r²SCAN+rVV10 with HSE06 band edges run on MoTe2 [#187], Mo interstitial (Mo_i) finished: number of unpaired electrons in the +2 charge state = 2, number of unpaired electrons in the +1 charge state = 1, number of unpaired electrons in the 0 charge state = 0.00
r²SCAN with HSE06 band edges run on Nb3LiO8 [#63], Ni-on-Li substitution (Ni_Li) (remark: further charges may be stable) finished: number of unpaired electrons in the +3 charge state = 2, number of unpaired electrons in the +1 charge state = 2, number of unpaired electrons in the 0 charge state = 1